| Formula | Space group | Case | Functional | Remark | Result |
|---|---|---|---|---|---|
| boron phosphide | #216 | (100) facet, 18.1 Å slab, cut between atomic planes 1.13 Å apart, with P outermost on one side and B on the other, reconstructed in a cell of 3.21 × 6.41 Å, on the side cut with B outermost, for the B atom 1.78 Å below the outermost atom | r2SCAN | may depend on the slab's thickness | Bader charge 0.69 e; shortest B-P distance 1.972 Å |
| aluminum antimonide | #216 | (111) facet, stepped cleavage, slab 21.4 Å thick, in-plane lattice vectors of 8.73 and 8.73 Å at 60° to each other, antimony atom 1.20 Å deeper than the top atom of one face | r2SCAN | the clean faces are a reconstruction, which may need heat to form; may depend on the slab's thickness | Bader charge -1.62 e; shortest Sb-Al distance 2.679 Å |
| CuBe | #221 | (111) facet, 15.4 Å slab model cleaved along a stepped path, 3.78 Å by 6.54 Å cell, Cu atom 1.24 Å deeper than the atom nearest the vacuum | r2SCAN | - | Bader charge -1.32 e; shortest Cu-Be distance 2.287 Å |
| titanium dioxide | #136 | (001) facet, rutile-type, stepped surface cut, in-plane cell 4.60 by 9.19 Å, slab 17.7 Å thick, for the O atom 0.01 Å under the outermost atom | r2SCAN | may depend on the slab's thickness | Bader charge -1.16 e; shortest O-Ti distance 1.857 Å |
| TiN | Fm-3m | (111) surface, 17.1 Å slab, with a stepped cut in a cell of 5.98 × 5.98 Å at 60°, on one of the slab's two faces, for the Ti atom 1.93 Å below the outermost atom | r2SCAN | r2SCAN probably overstates the clean faces' magnetism | Bader charge 1.93 e; shortest Ti-N distance 2.097 Å |
| silica | #92 | (001) facet, α-cristobalite structure, 20.7 Å slab, cut between atomic planes 0.79 Å apart, with O outermost on both sides, reconstructed in a cell of 4.97 × 9.94 Å, for the Si atom 1.23 Å below the outermost atom | r2SCAN | may depend on the slab's thickness; the slab may have begun to change phase, so it may depend on the thickness | Bader charge 3.23 e; shortest Si-O distance 1.594 Å |
| ScN | Fm-3m | (211) surface, 15.6 Å slab, with a stepped cut in a cell of 6.36 × 7.79 Å, for the N atom 0.89 Å below the outermost atom | r2SCAN | may depend on the slab's thickness | Bader charge -1.74 e; shortest N-Sc distance 1.96 Å |